First-principles data

With DFT (LDA), we obtain for SnNiHf (space group F-43m) (lattice fixed to that of HfPdSn) a computed Eg (direct) of 1.097 eV.
With DFT (r2SCAN), we obtain for WCdCu2O4 (space group I4mm) a computed Eg (direct) of 0.675 eV.